Simulation summary

Compound & Space group & Theory & Calculated E_g^dir [eV] \\
\hline
Na2MgSnTe4 & C2 & HSE06 & 1.95 \\